Within r2SCAN with the gap of HSE06, with independent particles, Ca3Sn2O7 (No. 36) is found to have an extinction coefficient κ of the film at a wavelength of 193 nm of 0.32 and a thin-film refractive index (n) at λ = 193 nm of 2.21. Within r2SCAN meta-GGA, TiPd2Al3 (No. 123) is found to have a density of 6.36 g/cc, a formation energy with respect to competing phases of 29 meV per atom, a cohesive energy of 4.69 eV/atom and a DOS(E_F) of 0.38 per eV per atom. Ba3SeO6 (No. 12) (wavelength: 193) was studied in HSE06 hybrid DFT, where its refractive index n at 193 nm from the HSE06 band structure equals 2.33 and its double refraction at 193 nm calculated from HSE06 hybrid-functional bands equals 0.079. K2CeCu2S4 (No. 12) was studied in HSE06 hybrid DFT, where its cell volume per atom equals 22.6 Å³/atom. Within r2SCAN+rVV10, with independent particles, SrCu4As2 (No. 166) is found to have an extinction coefficient κ of the film at a wavelength of 248 nm of 1.90 and a thin-film refractive index (n) at λ = 248 nm of 2.05. Within Boltzmann equation in r2SCAN, with Si's mass set to 72.6, Ga2SiO4F2 (No. 62) (temperature: 300, mass of: Si, mass: 72.6) is found to have a relative coherence contribution to the lattice thermal conductivity at 300 K (BTE, r2SCAN, one element's mass changed) of 3.91 %, a four-phonon scattering fraction for heat-carrying modes at 300 K from the Boltzmann transport equation with r2SCAN and an altered atomic mass for one element of 3.3 %, a mean free path Λ_50 at which the normalized cumulative κ_lat reaches 0.5 (r²SCAN BTE, one element's mass modified, T = 300 K) of 108.4 nm, a lattice thermal conductivity along the a axis at 300 K from the Boltzmann transport equation in r2SCAN with the atomic mass of one element changed of 14.02 W m⁻¹ K⁻¹, a b-axis lattice thermal conductivity at 300 K (BTE, r2SCAN) with the atomic mass of one element changed of 12.21 W m⁻¹ K⁻¹ and a phonon thermal conductivity in the c direction at 300 K from the BTE with r2SCAN force constants and one element assigned a different mass of 13.57 W m⁻¹ K⁻¹. K2Al2Sb2O7 (P-3m1) was studied in HSE06 hybrid DFT, where its calculated minimum vertical gap between the valence and conduction bands equals 4.82 eV, its calculated E_g^SOC equals 4.59 eV, its density equals 3.57 g/cc and its formation energy with respect to competing phases equals -50 meV per atom. a NaLa5Mg4W4O24(001) slab (No. 8) was studied in r2SCAN meta-GGA (remark: may be polar), where its E_surf equals 1.17 J m-2.